Calculated properties

trigonal GaAlSb2 (11-20) (P3m1) (8.7 Å film) was studied in PBE+D3(BJ), where its valence band maximum below the vacuum level equals 4.9 eV. monoclinic In2GaAlP2As2 (Pm) was studied in PBE, where its ρ equals 4.487 g cm⁻³, its average nearest-neighbor distance equals 2.466 angstrom, its cell length a equals 6.775 angstrom, its b equals 4.110 angstrom, its cell length c equals 7.152 angstrom and its angle between the a and c axes of the conventional cell equals 90.28 °. orthorhombic Pd2GeSi (010) (Pmc2_1) (6.3 Å film) was studied in PBE, where its vacuum work function equals 4.3 eV. Within r²SCAN+rVV10, CaMgCo4O8 (Amm2) (remark: doubtful: the cell and its end members may not have kept one structure) is found to have an energy relative to the composition-weighted average of CaCo2O4 and MgCo2O4 in their Cmcm forms of 6.286 meV per atom. Within PBE0@PBE, tetragonal Pb3S2Se (110) (I4/mmm) (9.0 Å film) is found to have an E_vac − E_CBM of 3.0 eV. The (010) surface of Al4P3As (Cm) (5.9 Å film) was studied in PW91, where its E_vac − E_CBM equals 5.0 eV. Within PBE, CuPt-ordered Ga2PAs (11-20) (3.9 Å film) is found to have an E_vac − E_CBM of 3.7 eV. Within rVV10, a neutral Ge vacancy defect (Vac_Ge) (next to 2 Se and 1 Te) in monoclinic SnGe3TeSe3 (Pm) (32-atom cell) is found to have an average outward movement of the atoms coordinating the defect site of 0.076 angstrom and a max. displacement of host atoms of 0.308 angstrom.